{"formula": "Nb5Te4", "sg": "I4/m", "xc": "LDA", "magnetic moment [μB/atom]": 0.00}
{"formula": "two-layer pseudowollastonite (CaSiO3)", "xc": "r2SCAN", "magnetic moment [μB/atom]": 0.00}
{"formula": "Tb2Ti2O5S2", "sg": "I4/mmm, no. 139", "xc": "r2SCAN", "remark": "4f moments left out", "magnetic moment [μB/atom]": 0.00}
{"formula": "La3Ni3Sn", "sg": "Cmcm, no. 63", "xc": "r2SCAN", "magnetic moment [μB/atom]": 0.00}
{"formula": "Zn15SnGe16O48", "sg": "R3, no. 146", "xc": "r²SCANh", "magnetic moment [μB/atom]": 0.00}
{"formula": "Ba2YTi3O8", "sg": "P4/mmm, no. 123", "xc": "r2SCAN", "remark": "the magnetic order is undecided", "magnetic moment [μB/atom]": 0.02}
{"formula": "Hf3S", "sg": "Cmcm, no. 63", "xc": "r2SCAN", "magnetic moment [μB/atom]": 0.00}
{"formula": "NiCuZn2", "sg": "P4/mmm", "xc": "r2SCAN", "magnetic moment [μB/atom]": 0.00}
{"formula": "Cu2GaAlTe4", "sg": "I-4, no. 82", "xc": "r²SCAN+rVV10", "magnetic moment [μB/atom]": 0.00}
{"formula": "Ti5SiSb2", "sg": "I4/mcm", "xc": "r2SCAN", "magnetic moment [μB/atom]": 0.00}
{"formula": "La3Mg5", "sg": "Cmmm, no. 65", "xc": "r2SCAN", "magnetic moment [μB/atom]": 0.00}
{"formula": "Ca3Cu2Sn2P4", "sg": "P-3m1", "xc": "r²SCAN+rVV10", "magnetic moment [μB/atom]": 0.00}